crystal & symmetry & system & functional & remark & result \\
\hline
monoclinic HfO2 & P21/c & C on O's site next to Ta on Hf's site, in its lowest form at each charge & DD-r2SCAN & not checked against measurements & lowest principal value of the defect elastic dipole, q = -1, Fermi energy at the valence-band maximum (expansion positive) -0.9 eV; intermediate principal component of the defect elastic dipole in charge state -1, Fermi energy at the valence-band maximum, positive for a defect that expands the host 2.9 eV; P$_{max}$(q = -1, E$_{F}$ = E$_{VBM}$), largest eigenvalue of the elastic dipole tensor (positive = expansion) 6.6 eV \\
*SiH$_{2}$Br$_{2}$ → *SiH$_{2}$Br + *Br over Mo(111) & - & - & RPBE//rev-vdW-DF2 & not checked against measurements & Δ$_{r}$E for separately adsorbed species -2.83 eV \\
neodymium-doped zinc blende GaN, 25 at.% on the cation sublattice & - & stress-free, Ga$_{36}$Nd$_{12}$N$_{48}$ SQS supercell, one configuration & DFT-LDA & not checked against measurements & energy difference from the wurtzite phase, E − E$_{wurtzite}$ 69.4 meV per formula unit \\
anatase TiO2 & I41/amd & Cr on Ti's site, net spin 2 μB at charge 0 and 3 μB at charge -1 & DD-r2SCAN + one-dimensional multiphonon theory with HSE06 coupling & the carrier changes its orbital on the way; the host also self-traps holes; from an extrapolated curve; other routes probably dominate; such values missed their lab check badly, and real capture can be far faster & σ$_{p}$(T = 300 K) for direct multiphonon capture of a hole at a defect of charge -1 8.8e-18 cm² \\
SnO$_{2}$ in the amorphous state & - & reaction Sn-O + HCl → Sn-Cl + H-O of one molecule with one Sn-O bond, product structure, from one representative bond of length 2.05 Å between the attacked Sn (bound to 6 O) and the departing O (bound to 3 Sn, at 102° and 130° to the bond) & r2SCAN+rVV10 & a learned potential made the glass; other bonds change too; the molecule falls apart with no barrier & Sn–O distance (attacked atom to leaving atom) 3.08 Å; distance of the molecule's chlorine atom from the attacked tin atom 2.52 Å; distance between the Cl of the molecule and the transferred H 3.04 Å; distance between the leaving O and the transferred H 1.02 Å \\
adsorbate-free wurtzite-structure ZnO(10$\bar{1}$0) & - & ordered monolayer of the thiol C11H25NS (R-SH → RS* + H*, R = 11-aminoundecyl, H* on a surface anion), surface density 3.98 molecules per nm², 2 in each cell & optB88-vdW on rev-vdW-DF2 geometries & not checked against measurements & energy change per molecule on reaction of the gas with the uncoated surface (negative if energy is released) -3.20 eV \\
Pb diffusing along the Σ11 (113)[1$\bar{1}$0] STGB of fcc Rh & - & - & r²SCAN & this method missed its lab check & energy barrier for migration along [1$\bar{1}$0] of the pair formed by Pb on a Rh site and a Rh vacancy 1.75 eV; energy barrier for migration along [33$\bar{2}$] of the pair formed by Pb on a Rh site and a Rh vacancy 2.42 eV \\
bimolecular surface reaction of Al(CH$_{3}$)$_{3}$ and PtF$_{6}$ adsorbates to Al(CH$_{3}$)$_{3}$F and PtF$_{5}$ adsorbates on the (111) face of platinum & - & - & r2SCAN+rVV10//rev-vdW-DF2 & this method puts whole depositions too far uphill; a bond is so stretched that an adsorbate may be little more than its pieces & Δ$_{r}$E for separately adsorbed species -2.16 eV \\
β-Si$_{3}$N$_{4}$(0001) slab with 6.0 NH$_{2}$ and 6.0 NH surface sites per nm² & - & reaction N-H* + TiF4 → N-TiF3* + HF (first ligand exchange), slab area 1.50 nm² per cell & transition-state theory on rev-vdW-DF2//r2SCAN+rVV10 & r2SCAN+rVV10 missed its lab check on barriers; the products lie above the transition state & base-10 logarithm of the forward reaction rate constant (s⁻¹) from the adsorbed complex at 400 °C 4.3 \\
antiferrodistortive SrTiO$_{3}$ & - & substitutional vanadium on the Ti site, charge -1, spin 1, about C1 symmetry, nucleus: O with 1 Ti at 1.85 Å, 1 V at 2.02 Å and 3 Sr at 2.64 to 2.76 Å, 2.02 Å from the atom with the most spin & HSE & some of the distortion may be the host's own & ¹⁷O HFC principal value A$_{ii}$ (lowest in magnitude) 3.33 MHz; intermediate-magnitude principal value of the ¹⁷O hyperfine tensor 3.52 MHz; ¹⁷O A-tensor eigenvalue of largest magnitude 5.00 MHz; core contribution to the ¹⁷O Fermi contact term 0.17 MHz \\
GaAs & - & C$_{As}$-Se$_{As}$ associate, q = 0, point group Cs & r²SCAN & - & average C–Ga bond length (4 bonds of the defect C, 64-site supercell, single k-point) 2.052 Å; net integrated spin magnetization 0 μ_B \\
h-BN & - & C$_{B}$-V$_{B}$ associate, at the measured lattice, charge -1, spin 1/2, about Cs symmetry, nucleus: N with 2 B at 1.38 to 1.40 Å, 2.52 Å from the atom with the most spin & HSE & - & p-projected spin magnetization within the atom's PAW sphere 0.305 electrons \\
O-site N near the a-Al$_{2}$O$_{3}$/a-InGaZnO$_{4}$ interface & - & 1.4 Å from interface 2 in a-Al$_{2}$O$_{3}$, coordinated by 3 Al & HSE & one site in one model; includes a wider rearrangement of the stack; not converged with the cell's size; an unsure charge correction; this method missed its lab check & trap energy E$_{T}$ − E$_{V}$ for the +4/0 transition, with respect to the a-Al$_{2}$O$_{3}$ valence band 1.55 eV; E$_{c}$ − E(+4/0), amorphous Al$_{2}$O$_{3}$ 3.88 eV \\
SiO$_{2}$ layer on the (001) surface of silicon & - & Si atom (bonded to 3 O at 1.58 to 1.59 Å and 1 F at 1.68 Å; bonded to the added F; 1.4 Å into the amorphous SiO2 from the interface) at a regular Si-Si bond with added F (charge +1; 0.2 Å into the amorphous SiO2 from the interface) in a stack & PBEsol ΔSCF on HSE06 geometries & atoms' shifts narrowly missed their lab check; one small model of the interface; a final state kept from drawing electrons into an empty level; the frozen core made Si's shifts 12% too large in test molecules; includes this model's interface dipole & Si 2p CLS vs. the average BE inside defect-free Si 5.03 eV; initial-state contribution to the Si 2p core-level shift relative to the mean line position inside the defect-free Si 3.14 eV; screening contribution to the Si 2p binding-energy shift with respect to the average inside the silicon without the defect 1.89 eV \\
α-AlF$_{3}$ (11$\bar{2}$0) surface & - & reaction AlBr2* + F* + SiBr4(g) → AlBr3* + SiFBr3(g) at a top Al atom (originally bonded to 5 F), 1.39 nm^2 surface supercell & r2SCAN+rVV10 & not checked against measurements; a state may be metastable & reaction energy of the ligand's uptake 0.10 eV \\
atomic H adsorbed on δ-Ni$_{2}$Si(100) (indexed with b < a < c, Ni termination) pre-dosed to 3.8 SiCl per nm² & - & cell cross-section 1.05 nm^2 & rev-vdW-DF2 & - & d(H_ads–Ni_surf), shortest 1.63 Å \\